Simulation summary

Crystal & Symmetry & Theory & Remark & Result \\
\hline
Li$_2$Tl$_{12}$TiNb$_6$O$_{24}$ & C2/m & r²SCAN with independent particles and HSE06's gap, at 589 nm & - & birefringence at 589 nm (if below the direct band gap) 0.080; refractive index at 589 nm (for photon energies below the direct gap) 2.21 \\
niobium molybdenum oxide NbMoO$_4$ & P2/c & r²SCAN+U with independent particles and r²SCAN+U's gap, at 589 nm & - & birefringence at 589 nm (if below the direct band gap) 0.186; refractive index at 589 nm (for photon energies below the direct gap) 2.76 \\
Mg2BeP2 & P3m1 & r²SCAN with independent particles and G0W0's gap, at 589 nm & - & birefringence at 589 nm (if below the direct band gap) 0.326; refractive index at 589 nm (for photon energies below the direct gap) 3.02 \\
Zn$_4$Sn$_2$SeS$_3$Cl$_8$ & P2/c & r²SCAN+rVV10 with independent particles and HSE06's gap, at 589 nm & - & birefringence at 589 nm (if below the direct band gap) 0.021; refractive index at 589 nm (for photon energies below the direct gap) 2.10 \\
LiZn$_3$AlO$_8$H$_8$Br$_4$Cl$_2$ & P1 & r²SCAN+rVV10 with independent particles and HSE06's gap, at 589 nm & - & birefringence at 589 nm (if below the direct band gap) 1.197 \\
molybdenum dioxydichloride (MoO$_2$Cl$_2$) & Cmc2$_1$ & r²SCAN with independent particles and HSE06's gap, at 589 nm & - & birefringence at 589 nm (if below the direct band gap) 0.407; refractive index at 589 nm (for photon energies below the direct gap) 2.25 \\
ordered Tl$_2$Hf$_{0.5}$Ti$_{0.5}$O$_3$ & Amm2 & r²SCAN with independent particles and HSE06's gap, at 589 nm & - & birefringence at 589 nm (if below the direct band gap) 0.063; refractive index at 589 nm (for photon energies below the direct gap) 2.22 \\
calcium niobium oxide CaNb$_2$O$_4$ & Pbcm & r²SCAN with independent particles and HSE06's gap, at 589 nm & - & birefringence at 589 nm (if below the direct band gap) 1.278; refractive index at 589 nm (for photon energies below the direct gap) 3.09 \\
lutetium tin oxide Lu$_2$Sn$_4$O$_7$ & P2$_1$ & r²SCAN with independent particles and HSE06's gap, at 589 nm & - & birefringence at 589 nm (if below the direct band gap) 0.089; refractive index at 589 nm (for photon energies below the direct gap) 2.53 \\
thallium cadmium niobium oxide Tl$_4$CdNb$_2$O$_8$ & C2/m & r²SCAN with independent particles and HSE06's gap, at 589 nm & - & birefringence at 589 nm (if below the direct band gap) 0.032; refractive index at 589 nm (for photon energies below the direct gap) 2.19 \\
Dy$_9$S$_8$F$_{11}$ & P6$_3$/mmc & r²SCAN+rVV10 with independent particles and HSE06's gap, at 589 nm & 4f levels left out & birefringence at 589 nm (if below the direct band gap) 0.005; refractive index at 589 nm (for photon energies below the direct gap) 2.28 \\
lanthanum actinium technetium oxide LaAcTc$_2$O$_{10}$ & P-4m2 & r²SCAN with independent particles and HSE06's gap, at 589 nm & - & birefringence at 589 nm (if below the direct band gap) 0.190; refractive index at 589 nm (for photon energies below the direct gap) 2.22 \\
DyHfN$_2$I & P3m1 & r²SCAN with independent particles and G0W0's gap, at 589 nm & 4f levels left out & birefringence at 589 nm (if below the direct band gap) 0.151; refractive index at 589 nm (for photon energies below the direct gap) 2.53 \\
ordered Mg$_{0.4}$Cd$_{0.6}$Se & I-4m2 & r²SCAN with independent particles and G0W0's gap, at 589 nm & - & birefringence at 589 nm (if below the direct band gap) 0.004; refractive index at 589 nm (for photon energies below the direct gap) 2.37 \\
NaInBr2 & I41/amd & r²SCAN with independent particles and HSE06's gap, at 589 nm & - & birefringence at 589 nm (if below the direct band gap) 0.447; refractive index at 589 nm (for photon energies below the direct gap) 2.46 \\
dysprosium sulfide fluoride (DySF) & P4/nmm & r²SCAN+rVV10 with independent particles and HSE06's gap, at 589 nm & 4f levels left out & birefringence at 589 nm (if below the direct band gap) 0.246; refractive index at 589 nm (for photon energies below the direct gap) 2.43 \\
TaW5ReS22 & P1 & r²SCAN with independent particles and HSE06's gap, at 589 nm & - & birefringence at 589 nm (if below the direct band gap) 0.863; refractive index at 589 nm (for photon energies below the direct gap) 3.22 \\
LaMgZnNbN$_4$ & I-4 & r²SCAN with independent particles and HSE06's gap, at 589 nm & - & birefringence at 589 nm (if below the direct band gap) 0.073; refractive index at 589 nm (for photon energies below the direct gap) 2.71 \\
alpha-mercury(I) molybdate & - & r²SCAN with independent particles and HSE06's gap, at 589 nm & - & birefringence at 589 nm (if below the direct band gap) 0.645; refractive index at 589 nm (for photon energies below the direct gap) 2.56 \\